Calculations on the (10-10) surface of trigonal LiRhS2 (P-3m1) (6.2 Å thick layer) with LDA (remark: doubtful: it includes the strain energy of another functional's geometry) yield a surface energy of 1.06 J/m2.

Calculations on the (11-20) surface of trigonal SrAl2Ge2O8 (P-3) (8.0 Å thick layer) with r2SCAN+D3(BJ)-ATM yield a surface energy of 1.52 J/m2.

With PBEsol, we obtain for the (101) surface of tetragonal SrNi4Ga2 (I4/mcm) (10.5 Å thick layer) a surface energy of 1.40 J/m2.

With r2SCAN+SOC, we obtain for the (100) surface of monoclinic CsHgBrI2 (P21/m) (7.8 Å thick layer) (remark: doubtful: it includes the strain energy of another functional's geometry) a surface energy of 0.06 J/m2.

Calculations on the (100) surface of RhPt3 (I4/mmm) (9.7 Å film) with LDA (remark: doubtful: it includes the strain energy of another functional's geometry) yield a surface energy of 2.59 J/m2.

Calculations on the (11-20) surface of trigonal YZr2N3 (P-3m1) (9.8 Å thick layer) with r2SCAN+SOC yield a surface energy of 2.63 J/m2.

Calculations on the (0001) surface of trigonal Rh2In3 (P-3m1) (5.5 Å thick layer) with r2SCAN yield a surface energy of 1.07 J/m2.

Calculations on the (10-10) surface of HfZrSn (P-62m) (6.7 Å film) with r2SCAN+SOC (remark: doubtful: it includes the strain energy of another functional's geometry) yield a surface energy of 1.93 J/m2.

With HSE06, we obtain for the (110) surface of tetragonal Hf4CN3 (P4/mmm) (6.8 Å thick layer) (remark: doubtful: it includes the strain energy of another functional's geometry) a surface energy of 1.60 J/m2.

Calculations on the (100) surface of rutile GeO2 (11.1 Å thick layer) with r2SCAN yield a surface energy of 1.23 J/m2.

Calculations on the (010) surface of orthorhombic Y6PdCu5 (Cmmm) (7.3 Å thick layer) with BEEF-vdW (remark: doubtful: it includes the strain energy of another functional's geometry) yield a surface energy of 1.17 J/m2.

With HSEsol, we obtain for the (110) surface of tetragonal FeCoPt (I4mm) (5.7 Å thick layer) (remark: doubtful: it includes the strain energy of another functional's geometry) a surface energy of 2.44 J/m2.

With HSE06, we obtain for the (110) surface of Ru4Ir4Ni (I4/mmm) (11.3 Å film) (remark: doubtful: it includes the strain energy of another functional's geometry) a surface energy of 3.69 J/m2.

With r2SCAN, we obtain for the (001) surface of Ac2Cu2O5 (C2/m) (9.8 Å film) a surface energy of 1.40 J/m2.

Calculations on the (11-20) surface of hexagonal Li2Ba2SbBi (P-6m2) (7.4 Å thick layer) with r2SCAN+D4 (remark: doubtful: it includes the strain energy of another functional's geometry) yield a surface energy of 0.75 J/m2.

Calculations on the (010) surface of double perovskite Sr2LuBiO6 (8.9 Å thick layer) with optB88-vdW (remark: doubtful: it includes the strain energy of another functional's geometry) yield a surface energy of 1.41 J/m2.

Calculations on the (001) surface of orthorhombic BaNiGa2 (Cmcm) (10.6 Å thick layer) with HSE06 (remark: doubtful: it includes the strain energy of another functional's geometry) yield a surface energy of 0.87 J/m2.

Calculations on the (010) surface of monoclinic Ga4N2PAs (Cm) (7.1 Å thick layer) with MACE-MPA-0 (machine-learned potential) yield a surface energy of 0.31 J/m2.

Calculations on the (110) surface of cubic MnNiSn (F-43m) (4.1 Å thick layer) with PBEsol yield a surface energy of 1.53 J/m2.

With BEEF-vdW, we obtain for the (100) surface of tetragonal U2Ni2In (P4/mbm) (11.2 Å thick layer) (remark: doubtful: it includes the strain energy of another functional's geometry) a surface energy of 1.52 J/m2.

Calculations on the (11-20) surface of rhombohedral Sr2CuGa (R3m) (4.3 Å thick layer) with r2SCAN yield a surface energy of 0.65 J/m2.

With MS-B86bl, we obtain for the (11-20) surface of rhombohedral LuScO2 (R-3m) (8.6 Å thick layer) (remark: doubtful: it includes the strain energy of another functional's geometry) a surface energy of 1.07 J/m2.

Calculations on the (001) surface of monoclinic SrGeN2 (P21/c) (10.5 Å thick layer) with LDA (remark: doubtful: it includes the strain energy of another functional's geometry) yield a surface energy of 1.32 J/m2.

With HSE06, we obtain for the (11-20) surface of CeTi2O6 (P-31m) (10.1 Å film) a surface energy of 0.97 J/m2.

Calculations on the (100) surface of tetragonal Mg2Sn5 (P4/mbm) (10.4 Å thick layer) with LDA (remark: doubtful: it includes the strain energy of another functional's geometry) yield a surface energy of 0.58 J/m2.

With r2SCAN+SOC, we obtain for the (10-10) surface of MgPb2Se3 (P-3m1) (7.2 Å film) a surface energy of 0.38 J/m2.

With r2SCAN, we obtain for the (11-20) surface of MgSc2Au4In (R-3m) (4.7 Å film) a surface energy of 1.05 J/m2.

With HSE06, we obtain for the (010) surface of monoclinic Au9Sn (C2/m) (8.3 Å thick layer) (remark: doubtful: it includes the strain energy of another functional's geometry) a surface energy of 0.87 J/m2.

With r2SCAN, we obtain for the (11-20) surface of hexagonal Sc2SbTe (P63/mmc) (8.2 Å thick layer) a surface energy of 0.91 J/m2.

Calculations on the (110) surface of Ti4MoNi (P4/mmm) (8.7 Å film) with r2SCAN yield a surface energy of 1.94 J/m2.

Calculations on the (001) surface of rock-salt KBr (Fm-3m) (19.7 Å film) with HSE06 yield a surface energy of 0.11 J/m2.

Calculations on the (100) surface of monoclinic LaAgCu (C2/m) (8.1 Å thick layer) with HSE06 (remark: doubtful: it includes the strain energy of another functional's geometry) yield a surface energy of 1.11 J/m2.